Computed values

With r2SCAN, we obtain for As4Se3O4 (Amm2, orthorhombic) a ΔEf of -0.4 eV atom⁻¹.

Calculations on ZrTiSnS6 (P3m1, trigonal) (-1% [11-20] uniaxial strain) with HSE06+D3(BJ) yield a lowest q = 0 optical phonon frequency ν_opt (minus sign if imaginary) of 29.86 cm⁻¹.

Calculations on MgZn3O4 (P-43m, cubic) (external pressure of 2 GPa) with r2SCAN yield a κl,avg (300 K) of 33.13 W m⁻¹ K⁻¹ and a mean κ_lat of the monoisotopic crystal at T = 300 K of 36.18 W m⁻¹ K⁻¹.

Calculations on Nb2TiSiC4 (P3m1, trigonal) (shear strain of +3% between the [1-100] and [0001] directions) with r2SCAN (remark: without LO-TO splitting) yield an ω_max(Γ) of 734 cm⁻¹.

Calculations on Y2Ir2Zn (Immm) with LDA (remark: doubtful: it includes the strain energy of another functional's geometry) yield a ΔEf of -0.7 eV atom⁻¹.

With BEEF-vdW, we obtain for NbPtMo2S8 (P-6m2, hexagonal) a ΔEf of -0.6 eV atom⁻¹.

Calculations on BeHgZn2Te4 (P-4m2) with HSE06 yield a calculated band gap Eg of 1.7 eV.

Calculations on cubic perovskite CsYbCl3 (Pm-3m, cubic) (+2.4% axial strain along [110] at fixed cross-section) with SG4 yield a lowest q = 0 optical phonon frequency ν_opt (minus sign if imaginary) of 36.09 cm⁻¹, a relative permittivity εr (electronic contribution, averaged over directions) of 2.826 and a n∞ (orientational average) of 1.681.

Calculations on KHI2 (I4/mcm) with HSE06 (remark: without LO-TO splitting) yield an ω_max(Γ) of 686 cm⁻¹.

With MACE-MPA-0 (machine-learned potential), we obtain for TaRuCo (P63/mmc, hexagonal) (+3% axial strain along [0001] at fixed cross-section) a lowest q = 0 optical phonon frequency ν_opt (minus sign if imaginary) of 76.01 cm⁻¹.

With r2SCAN, we obtain for GaAl2N2P (Cm, monoclinic) (+2.4% biaxial (100) strain at constant perpendicular cell length) a mean distance to the closest neighbouring atom of 2.003 Å, a minimum first-shell coordination distance d_min of Ga of 2.019 Å and a maximum first-shell bond length around gallium of 2.068 Å.

With PBEsol, we obtain for LaLuV2O8 (I-4m2, tetragonal) (biaxial ε∥ = -0.5%, (001) plane) a lowest q = 0 optical phonon frequency ν_opt (minus sign if imaginary) of 62.78 cm⁻¹, a relative permittivity εr (electronic contribution, averaged over directions) of 4.411, a n∞ (orientational average) of 2.100 and a Δn (ne − no) of 0.206.

Calculations on CdGa4P4Se (R3m, rhombohedral) with HSE06 yield an electron effective mass m* of 0.14 m_0.

Calculations on Mg2HgZnTe3S (Cm) with HSE06 yield a calculated band gap Eg of 1.9 eV.

Calculations on Mn2SnS4 (Cmmm) with LDA yield a DOS within ~0.2 eV of EF of 0.153 states/eV per atom and a maximum spin magnetic moment on a single atom of 4.334 μ_B.

With r2SCAN0, we obtain for Zn2SSe (P-4m2, tetragonal) (external pressure of 1.5 GPa) a calculated direct band gap of 3.751 eV.

Calculations on Nd2BiO2 (I4/mmm, tetragonal) with PBEsol yield a volume per atom of 21 Å^3/atom.

With r2SCAN50, we obtain for CGe2Si5 (I-42m, tetragonal) a calculated band gap Eg of 2.8 eV.

Calculations on InSeO3F (P21/m, monoclinic) with PBEsol yield a volume per atom of 15 Å^3/atom.

With r2SCAN, we obtain for InSiTe3 (P-31m, trigonal) (-0.8% [1-100] uniaxial strain) a calculated band gap Eg of 0.7 eV.

Calculations on AgNi4Sn (F-43m, cubic) with optB86b-vdW yield a ΔEf of 0.0 eV atom⁻¹.

With HISS+SOC, we obtain for BaRh2GeAs (I4mm, tetragonal) a DOS within ~0.2 eV of EF of 0.295 states/eV per atom.

Calculations on PdAu2In (P4/mmm, tetragonal) with r2SCAN yield an intrinsic resistivity at 300 K of 13 uOhm cm.

With TM, we obtain for Nb4SnC2P (P-6m2) (on the lattice of Nb4GaC2P) a DOS within ~0.2 eV of EF of 0.395 states/eV per atom.

With LDA, we obtain for Cu2CdSnTe4 (I-42m) a volume per atom of 29 Å^3/atom.

Calculations on Ag2Cu3Zn (P4/mmm, tetragonal) with PET-OMat-S (machine-learned potential) yield a lowest q = 0 optical phonon frequency ν_opt (minus sign if imaginary) of 77.13 cm⁻¹.

With PBEsol, we obtain for W3VC2N2 (R-3m) a second-order elastic constant C33 of 488.3 GPa, a second-order elastic constant C44 of 200.5 GPa, a Poisson's ratio (Voigt–Reuss–Hill average) of 0.333, an aggregate compressional wave velocity VP of 6.330 km/s, a transverse acoustic velocity vT in polycrystalline form of 3.168 km/s and a Debye temperature from elastic constants of 495.1 K.

Calculations on Ru2CuAl3 (Cmmm, orthorhombic) (external pressure of 2.5 GPa) with r2SCAN (remark: without LO-TO splitting) yield an ω_max(Γ) of 401 cm⁻¹.

With HSEsol, we obtain for MgSiPAs (I212121, orthorhombic) a calculated band gap Eg of 1.8 eV.

With PBEsol, we obtain for NaLuO2 (P63/mmc, hexagonal) (external pressure of 2 GPa) a volume per atom of 13 Å^3/atom.

With PET-OMAD-S (machine-learned potential), we obtain for CsCl-type AlIr a Hill shear modulus of 113.7 GPa, an isotropic Young's modulus in the Voigt–Reuss–Hill (VRH) scheme of 292.3 GPa, a second-order elastic constant C11 of 349.7 GPa, a second-order elastic constant C12 of 165.8 GPa, a second-order elastic constant C44 of 131.0 GPa and an ω_max(Γ) of the simulation cell of 337.7 cm⁻¹.

Calculations on Co2HfSi2 (I4/mmm, tetragonal) (shear strain of +1.2% between the [100] and [001] directions) with HISS (remark: without LO-TO splitting) yield an ω_max(Γ) of 542 cm⁻¹.